Calculated properties

| compound | system | method | remark | defect level (+5/+4) above EV of a-InGaZn4O7 [eV] | defect level (+4/+3) above EV of a-InGaZn4O7 [eV] |
|---|---|---|---|---|---|
| N-on-O substitutional defect near the amorphous HfO2/amorphous InGaZn4O7 heterointerface | 6.7 Å deep in a-InGaZn4O7, measured from interface 1 | TASK | one site in one model; a metastable level in HSE06; the glass itself may hold the carrier; includes a wider rearrangement of the stack; an unsure charge correction; its depth differs with its charge; the same calculation in HSE06 missed its lab check | 0.90 | 1.29 |